First-principles data

compound; symmetry; system; method; remark; result
MgSiAs2; Pna21; -; r²SCAN+D3(BJ); -; "lowest optical phonon at the zone centre (negative if imaginary) 64.61 cm⁻¹; mean electronic relative permittivity 8.555; long-wavelength refractive index (mean over directions) 2.925"
Cr3Ge; Pm-3n; -4.5% biaxial strain in the (111) plane; PBEsol; -; lowest optical phonon at the zone centre (negative if imaginary) 170.2 cm⁻¹
AlHfBi; P4/nmm; -; PET-OMat-S (machine-learned potential); -; lowest optical phonon at the zone centre (negative if imaginary) 55.16 cm⁻¹
B4P3N; Imm2; -; r²SCAN+rVV10; -; lowest optical phonon at the zone centre (negative if imaginary) 19.64 cm⁻¹
Rb2PI5; I4mm; -; r2SCAN; -; lowest optical phonon at the zone centre (negative if imaginary) 10.32 cm⁻¹
ZrCo2P2; P-3m1; at p = 1.5 GPa; PBEsol; -; lowest optical phonon at the zone centre (negative if imaginary) 176.2 cm⁻¹
Hf2TiMnAl3; P6mm; +2% uniaxial strain along [11-20]; r2SCAN; doubtful; lowest optical phonon at the zone centre (negative if imaginary) 105.3 cm⁻¹
HfS2; Pnma; -; HSE06; -; lowest optical phonon at the zone centre (negative if imaginary) 43.41 cm⁻¹
CuAlBr4; I-4; -; PET-OMAD-S+D3(BJ) (machine-learned potential); -; "lowest optical phonon at the zone centre (negative if imaginary) 49.47 cm⁻¹; mean lattice thermal conductivity at 300 K 0.712 W/(m K); lattice thermal conductivity across the c axis at 300 K 0.630 W/(m K); lattice thermal conductivity along the c axis at 300 K 0.876 W/(m K); mean lattice thermal conductivity at 300 K with a single isotope of each element 0.713 W/(m K)"
Hf4AgSnN2; P-6m2; -; PET-OMat-S (machine-learned potential); -; lowest optical phonon at the zone centre (negative if imaginary) 43.06 cm⁻¹
Bi2InO4F; C2/m; -; SevenNet-0 (machine-learned potential); -; lowest optical phonon at the zone centre (negative if imaginary) 53.25 cm⁻¹
Ca3GaO; Pm-3m; -1.6% biaxial strain in the (001) plane; LDA; -; lowest optical phonon at the zone centre (negative if imaginary) 116.8 cm⁻¹